1. Pd2GeO6 in C2/m, sheet, number of layers: 2: HLE16 EA 8.71 eV
2. Zn8Hf (110) in I4/mmm, 11.7 Å thin film: vdW-DF-C09 computed E_gap 0.00 eV